First-principles data

Within optB88-vdW, tetragonal CsO2 (I4/mmm, No. 139) is found to have a calculated E_g of 0.00 eV.
Measurements on CuAlTe2 (I-42d) find a band gap of 2.06 eV (chalcopyrite, 300 K). Within HISS, CuAlTe2 (I-42d) (on the r2SCAN+rVV10 structure) is found to have a calculated E_g of 2.56 eV.
RbBa2P5O15 (Pc, No. 7) (using the r²SCAN-relaxed structure) was studied in DD-r2SCANH with spin-orbit coupling, where its calculated E_g equals 9.57 eV.
MgFe2O4 (Imma) was studied in B3LYP, where its calculated E_g equals 2.63 eV.